Computed values

When the reaction Si-C + H2S → Si-SH + H-C of one molecule with one Si-C bond in amorphous SiCN:H with a hydrogen content of 39 at.% (simulation cell Si36N22C28H54) (a single 1.92 Å bond, picked for its low TS energy, between the attacked Si (bound to 2 N, 2 C) and the leaving C (bound to 1 H, 3 Si, angles to the bond 93°, 102°, 146°)) is calculated with PBE0-D3(BJ) on r2SCAN+rVV10 geometries (remark: the glass is a bond-switching model), the calculated gamma-point energy gap of the simulation cell before exposure to the molecule is 5.49 eV, the calculated cell bandgap at the Γ point with the molecule adjacent, prior to reaction is 5.52 eV and the calculated Γ-point electronic gap of the cell in the reaction's final state is 5.32 eV.

We ran PBE0-D3(BJ) on r2SCAN+rVV10 geometries on the reaction Si-H + HCl → Si-Cl + H2 of one molecule with one Si-H bond in a-SiC:H with 42 at.% H (modeled as Si40C44H60) (at one 1.49 Å bond picked for a low transition state and for a low product, with the attacked Si bonded to 1 H and 3 C, and the leaving H to 1 Si) (remark: the glass is a bond-switching model) and found that its calculated gamma-point energy gap of the simulation cell before exposure to the molecule is 4.57 eV, its calculated cell bandgap at the Γ point with the molecule adjacent, prior to reaction is 4.55 eV, its calculated band gap E_g at Γ for the transition structure is 4.37 eV and its calculated Γ-point electronic gap of the cell in the reaction's final state is 4.56 eV.

When the reaction La-O + HF → La-F + H-O of one molecule with one La-O bond in amorphous La2Si2O7 (at one 2.36 Å bond picked for a low transition state and for a low product, with the attacked La bonded to 7 O, and the leaving O to 3 La at angles of 109° and 110° to the bond) is calculated with PBE0-D3(BJ) on r2SCAN+rVV10 geometries (remark: a learned potential made the glass), the calculated gamma-point energy gap of the simulation cell before exposure to the molecule is 6.59 eV.

When the reaction Si-O + NH3 → Si-NH2 + H-O of one molecule with one Si-O bond in BPSG with an atomic ratio B:P:Si = 3:2:14 (modeled as Si28B6P4O75) (one representative site, d(Si–O) = 1.61 Å, ∠Si–O–Si = 150°, attacked Si bound to 4 O, leaving O to 2 Si) is calculated with PBE0-D3(BJ) on r2SCAN+rVV10 geometries (remark: the glass is a bond-switching model), the calculated gamma-point energy gap of the simulation cell before exposure to the molecule is 7.63 eV, the calculated cell bandgap at the Γ point with the molecule adjacent, prior to reaction is 7.53 eV, the calculated band gap E_g at Γ for the transition structure is 7.46 eV and the calculated Γ-point electronic gap of the cell in the reaction's final state is 7.22 eV.

We ran r2SCAN+rVV10 on the reaction Si-CH3 + NH3 → Si-NH2 + CH4 of one molecule with one Si-CH3 bond in Si22C22O33H66 model of organosilicate glass (SiCOH) with a methyl-to-silicon ratio of 1 (a single 1.84 Å bond, picked for its low TS energy, between the attacked Si (bound to 3 O, 1 C) and the leaving C (bound to 3 H, 1 Si, angles to the bond 110°, 111°, 113°)) (remark: the glass is a bond-switching model) and found that its calculated gamma-point energy gap of the simulation cell before exposure to the molecule is 5.89 eV, its calculated cell bandgap at the Γ point with the molecule adjacent, prior to reaction is 4.92 eV, its calculated band gap E_g at Γ for the transition structure is 3.75 eV and its calculated Γ-point electronic gap of the cell in the reaction's final state is 5.18 eV.

When the reaction La-O + HF → La-F + H-O of one molecule with one La-O bond in amorphous La2O3 (at one 2.46 Å bond picked as typical, with the attacked La bonded to 7 O, and the leaving O to 4 La at angles of 104°, 106° and 135° to the bond) is calculated with r2SCAN+rVV10 (remark: a learned potential made the glass), the calculated gamma-point energy gap of the simulation cell before exposure to the molecule is 3.71 eV.

When the reaction Si-O + HF → Si-F + H-O of one molecule with one Si-O bond in low-density amorphous SiO2 (one scissile bond of 1.62 Å selected for a low-lying transition state, with 4 O around the target Si and 2 Si around the leaving O, whose other bond is at 129° to it) is calculated with PBE0-D3(BJ) on r2SCAN+rVV10 geometries (remark: the glass is a bond-switching model), the calculated gamma-point energy gap of the simulation cell before exposure to the molecule is 8.24 eV and the calculated cell bandgap at the Γ point with the molecule adjacent, prior to reaction is 8.24 eV.

When the reaction Si-O + H2O → Si-OH + H-O of one molecule with one Si-O bond in amorphous silicon oxycarbide with 9% C and no H (modelled as Si42C10O64) (at one 1.63 Å bond picked as typical, with the attacked Si bonded to 4 O, and the leaving O to 2 Si at an angle of 134° to the bond) is calculated with PBE0-D3(BJ) on r2SCAN+rVV10 geometries (remark: the glass is a bond-switching model; the attacked bond doesn't fully break), the calculated band gap E_g at Γ for the transition structure is 7.19 eV and the calculated Γ-point electronic gap of the cell in the reaction's final state is 7.22 eV.